First-principles data

With MS-B86bl, we obtain for the (101) surface of Cu2PSe4 [I-42m] (14.5 Å film) an average DOS within approximately ±0.2 eV of the Fermi level of 0.848 states/eV per atom.
With hybrid DFT (HSE06), we obtain for the (110) face of tetragonal LaScZn2 [P4/mmm] (9.7 Å thick) (remark: doubtful) an average DOS within approximately ±0.2 eV of the Fermi level of 0.732 states/eV per atom.
Calculations on rhombohedral Sc4Ir2Si [R-3m] with hybrid DFT (HSE06) yield an average DOS within approximately ±0.2 eV of the Fermi level of 0.399 states/eV per atom.
With hybrid DFT (HSE06), we obtain for the (10-10) face of rhombohedral Ba2Pd6CuP [R-3m] (7.8 Å thick) an average DOS within approximately ±0.2 eV of the Fermi level of 0.340 states/eV per atom.
With hybrid DFT (HSE06), we obtain for the (10-10) face of hexagonal ScZr8 [P6/mmm] (22.3 Å thick) an average DOS within approximately ±0.2 eV of the Fermi level of 0.736 states/eV per atom.
Calculations on the (010) face of orthorhombic Sc3Ir2Co [Cmmm] (13.4 Å thick) with DFT (PBEsol) yield an average DOS within approximately ±0.2 eV of the Fermi level of 0.658 states/eV per atom and a maximum local spin moment of 0.000 μB.
Calculations on monoclinic Rb2TcBr2I4 [C2/m] with hybrid DFT (HSE06) yield an average DOS within approximately ±0.2 eV of the Fermi level of 0.522 states/eV per atom.
With DFT (r2SCAN), we obtain for hexagonal HfCoAl [P-62m] an average DOS within approximately ±0.2 eV of the Fermi level of 0.693 states/eV per atom.